First-principles data

RPBE//rev-vdW-DF2 run on CH₃CHO* dissociation to CH₂CHO* + H* at the (111) surface of copper (remark: the reactant is unbound in this method, so this means little) finished: forward barrier E_a,fwd, referenced to the adsorbed reactant = 1.48 eV
a collision-limit estimate on r2SCAN-D4//PBE0-D3(BJ) run on gas-phase reaction ScCp2(OiPr) → ScCp2 + OiPr (remark: not checked against measurements) finished: upper-limit estimate of log10(k_∞ / s⁻¹) at T = 200 °C = -27.7, upper-limit estimate of log10(k_∞ / s⁻¹) at T = 300 °C = -19.4, upper-limit estimate of log10(k_∞ / s⁻¹) at T = 400 °C = -13.5
HISS run on monoclinic hafnium oxide in P2₁/c, H–H defect pair (Hᵢ–Hᵢ), net spin 0 μB at charge 0 and 1 μB at charge -1 (remark: one charge is never the lowest (negative U); one vibration describes it poorly; from an extrapolated curve; such barriers missed their lab check, and real ones can be far lower) finished: classical electron capture barrier at charge 0 from the configuration coordinate diagram = 0.50 eV, Marcus-theory energy barrier to electron capture, initial charge 0 = 0.27 eV
r2SCAN ΔSCF on r2SCAN+rVV10 geometries run on Mo(110) surface with a 1/2 ML (2×1) oxygen overlayer in threefold sites, O atom (bonded to H and C; donating an H bond to O) of intact adsorbed acetic acid, coverage 0.89 per nm² (remark: not checked against measurements) finished: XPS chemical shift of O 1s vs. O bonded to H and C in the free AcOH molecule, corrected by adding the adsorbate-free surface's work function = -1.57 eV, initial-state part of the O 1s shift (relative to O bonded to H and C in gaseous AcOH, after adding the adsorbate-free surface's work function) = 1.51 eV, final-state (screening) part of the O 1s shift (relative to O bonded to H and C in gaseous AcOH, after adding the adsorbate-free surface's work function) = -3.08 eV
HSE06-D3(BJ)//r2SCAN+rVV10 with a CCSD(T) cluster correction run on a-SiO₂ surface with an areal OH density of 4.1 × 10¹⁴ cm⁻², reaction O-H* + SiH3(NiPr2) → O-SiH2(NiPr2)* + H2 (first ligand exchange), 1.45 nm² cell (remark: r2SCAN+rVV10 missed its lab check on barriers; one patch of a glass that a learned potential made) finished: ΔE‡ relative to the adsorbed reactants = 1.57 eV, TS energy relative to isolated reactants = 0.62 eV, activation barrier for the reverse reaction, starting from the adsorbed products = 2.18 eV
transition-state theory on r2SCAN+rVV10 run on clean Ru(0001) surface, (cyclopentadienyl)tris(dimethylamido)hafnium adsorbed on a full inhibitor layer of (dimethylamino)trimethylsilane (bound by SiMe3(NMe2) → SiC5H14N* + ½ H2; 1.9 per nm²), 1.57 nm² cell, gas at 10 Pa (remark: not checked against measurements; with estimated vibrations) finished: log10 of the equilibrium fractional coverage by the intact molecule at 250 °C, ignoring reactions = -13.7
detailed balance with unit sticking on r2SCAN+rVV10//rev-vdW-DF2 run on AlHCl₂* on Al/Ir-terminated IrAl(110) (remark: the same calculation in rev-vdW-DF2 missed its lab check on binding energies; a bond is so stretched that an adsorbate may be little more than its pieces) finished: base-10 logarithm of the desorption rate constant in s⁻¹ at 200 °C = -19.0, base-10 logarithm of the desorption rate constant in s⁻¹ at 300 °C = -12.9, base-10 logarithm of the desorption rate constant in s⁻¹ at 400 °C = -8.5
HSE06 (relaxed in HSE06) run on interstitial oxygen in amorphous InGaZnO₄, at a site where it rests at charge 0 as a peroxide ion, with O bonded to In at 2.16 Å, In at 2.40 Å, and O bonded to Ga at 1.86 Å, In at 2.24 Å (remark: a learned potential made the glass; not checked against measurements, and a related check on crystals missed; one site in one model) finished: effective correlation energy U_eff = -0.53 eV